When BiTaSe4 in I41/amd is calculated with DFT-r2SCAN (remark: doubtful: it includes the strain energy of another functional's geometry), the E − E(Cmmm) is -62.68 meV per atom.
We ran DFT-PBE on PbBi in Pm-3m (remark: doubtful) and found that its E − E(Cmmm) is 8.93 meV per atom.
We ran DFT-PBEsol on Ta2O5 in I4/mmm (remark: doubtful: it includes the strain energy of another functional's geometry) and found that its E − E(Cmmm) is 178.6 meV per atom.
When rhombohedral MoTi in R-3m, rhombohedral is calculated with DFT (LDA) (remark: doubtful: it includes the strain energy of another functional's geometry), the E − E(Cmmm) is 265.4 meV per atom.